First-principles data

r²SCAN+SOC run on AlIn4Ti5(101) surface [No. 123], 8.7 Å thick film (remark: doubtful: it includes the strain energy of another functional's geometry) finished: E_surf = 1.67 J/m2